Calculated properties

When Rb$_{2}$CuBr$_{3}$Cl [Immm] is calculated with HSE06, the calculated band gap is 0.00 eV. When Li$_{2}$Cu$_{2}$HfS$_{4}$ [C2/m] is calculated with r²SCAN, the calculated band gap is 0.53 eV. When (C$_{4}$H$_{4}$N$_{2}$)(C$_{2}$I$_{2}$F$_{4}$) [P$\bar{1}$] is calculated with HSE06, the calculated least direct gap is 4.58 eV, the calculated band gap with spin-orbit coupling is 4.30 eV and the calculated least direct gap with spin-orbit coupling is 4.40 eV. We ran r2SCAN+rVV10 on SnTe$_{2}$ [P$\bar{3}$m1] and found that its shear modulus is 11.1 GPa, its Young's modulus is 29.0 GPa, its Poisson ratio is 0.31, its density is 6.42 g/cm³, its hydrostatic bulk modulus is 16.8 GPa and its universal anisotropy index is 4.3. When CeAg₈Se₆ [No. 148] is calculated with r²SCAN, the field gradient Vzz (Se) is 14.0 ×10²¹ V/m² and the field gradient's asymmetry (Se) is 0.89. We ran r²SCAN on Sc$_{8}$SiAs$_{3}$Te$_{4}$ [R$\bar{3}$m] and found that its shear modulus is 51.1 GPa, its Young's modulus is 126 GPa, its Poisson ratio is 0.23, its density is 5.08 g/cm³, its hydrostatic bulk modulus is 77.1 GPa and its universal anisotropy index is 0.42. When EuInAs [P4/nmm] is calculated with r2SCAN+rVV10, the volume is 27.4 Å³ per atom. When CrVO$_{4}$ [P2/c] is calculated with r2SCAN+U, the net magnetic moment is 0.00 μB per atom. We ran r²SCAN on CrMn$_{2}$FeN [P4/mmm] and found that its resistivity times mean free path along worst axis is 14.2 ×10⁻¹⁶ Ω m² and its spin polarisation of current is 14 %. We ran r²SCAN on PrPtSn [P$\bar{6}$2m] and found that its states at Fermi level with spin-orbit coupling is 0.29 per eV per atom. When LaPtBi [P63mc] is calculated with r2SCAN+rVV10, the colour CIELAB (L*) is 78, the colour CIELAB (a*) is 1, the colour CIELAB (b*) is 10 and the colour CIELAB (C*) is 10. We ran HSE06 on Na$_{2}$TeO$_{3}$ [P2$_{1}$/c] and found that its calculated band gap is 4.42 eV. When Ag$_{2}$UV$_{2}$Se$_{6}$ [C2/m] is calculated with r²SCAN, the electron mass (along b) is 0.97 m_e, the electron mass (at 2° from a) is 4.1 m_e and the electron mass (at 2° from the normal to the ab plane) is 7.7 m_e. When Zr$_{6}$CoZn$_{2}$ [P$\bar{6}$2m] is calculated with r²SCAN, the plasma frequency is 2.75 eV, the rms Fermi velocity is 2.22 ×10⁵ m/s, the resistivity times mean free path is 17.6 ×10⁻¹⁶ Ω m², the lowest plasma frequency is 1.85 eV, the highest plasma frequency is 3.98 eV and the resistivity times mean free path along best axis is 10.2 ×10⁻¹⁶ Ω m². We ran r²SCAN on BaNbO$_{2}$N [P4/mmm] and found that its mean Bader basin volume (Ba) is 21.1 Å³, its mean Bader basin volume (Nb) is 9.4 Å³, its mean Bader basin volume (O) is 12.5 Å³ and its mean Bader basin volume (N) is 14.0 Å³. When La$_{2}$MgTiO$_{6}$ [R$\bar{3}$] is calculated with r²SCAN, the electrons per atom (filled shells, O 2p) is 4.9 and the band centre from the valence band top (filled shells, O 2p) is -1.90 eV.